Computed values

r2SCAN+U predicts that AlFe3Li4O8 (space group R-3m, rhombohedral) has a calculated least direct gap of 1.88 eV.